First-principles data

The N_O-Cu_Zn associate in wurtzite zinc monoxide (charge +2, spin 1, about Cs symmetry) was studied in PBEsol on HSE06 geometries, where its total net spin on copper atoms equals 0.42 electrons, its total net spin on nitrogen atoms equals 0.92 electrons, its total net spin on oxygen atoms equals 0.51 electrons and its total net spin on zinc atoms equals 0.15 electrons.
a single W adatom on two layers of pseudomorphic Nb on W(110) was studied in r²SCAN+rVV10 (remark: the added element's arrangement is assumed), where its shortest distance to an Nb atom at the transition state of the lowest-barrier hop equals 2.41 Å, its height above the topmost atom of the clean surface at the saddle point of the lowest-barrier hop equals 1.79 Å, its q_Bader at the saddle point of the easiest hop equals -0.53 e and its magnitude of the adatom's Hirshfeld magnetic moment (spin only) at the easiest hop's transition state equals 0.00 μ_B.
Within r²SCAN+rVV10, antipolar orthorhombic (Pbca) HfO2 with Sn on 3.12% of the cation sites (stress-free, one quasi-random Hf31SnO64 cell) is found to have an effective coordination number of Sn of 6.9, a mean bond distance of Sn to its bonded neighbours of 2.128 Å, an effective coordination number of Hf of 6.9, a mean bond distance of Hf to its bonded neighbours of 2.134 Å, an effective coordination number of O of 3.5 and a mean bond distance of O to its bonded neighbours of 2.132 Å.
Within r²SCAN-D4//ωB97X-D3(BJ), the gas-phase dissociative ionization e⁻ + Al(NMe2) → Al⁺ + NMe2 + 2 e⁻ (remark: not checked against measurements) is found to have a thermochemical onset at 0 K of 9.69 eV.
Within r²SCAN+rVV10, polar orthorhombic (Pca21) ZrO2 with Ge on 3.12% of the cation sites (stress-free, one quasi-random Zr31GeO64 cell) is found to have an effective coordination number of Ge of 5.5, a mean bond distance of Ge to its bonded neighbours of 1.925 Å, an effective coordination number of Zr of 6.6, a mean bond distance of Zr to its bonded neighbours of 2.142 Å, an effective coordination number of O of 3.3 and a mean bond distance of O to its bonded neighbours of 2.131 Å.
Within DFT-r2SCAN, Ru46W28N26 (amorphous) (without spin, neighbours within 0.45 Å of the summed covalent radii) (remark: a learned potential made the glass) is found to have a mean N–Ru bond distance of 2.09 Å, a mean Ru-Ru distance of 2.76 Å, a mean N–W bond distance of 2.08 Å, a mean Ru–W bond distance of 2.86 Å and a mean W-W distance of 3.09 Å.
an interstitial O2 molecule in 2:1:2 amorphous In-Ga-Zn oxide (ratio In:Ga:Zn) (at a site beside a void where it rests at charge 0 as a triplet O2 molecule, with O bonded to In at 2.57 Å, and O bonded to no metal) was studied in HSE06 (relaxed in HSE06) (remark: a learned potential made the glass; not checked against measurements, and a related check on crystals missed; one site in one model), where its effective U parameter (correlation energy) equals 0.46 eV.
Within RPBE on r²SCAN+rVV10 geometries, a shorted metal/Al0.75Sc0.25N/metal structure ((0001)-oriented wurtzite film, Zr(0001) electrodes) (8 cation planes thick, ordered alloy with zigzag chains of the rarer cation, hcp Zr strained to fit the film, single domain) (remark: the same calculation in r2SCAN+rVV10 missed its lab check; an interface reacted; includes any change in the interface's bonding) is found to have a switching-induced shift of the electron injection barrier (P away from minus toward the electrode) of -0.84 eV.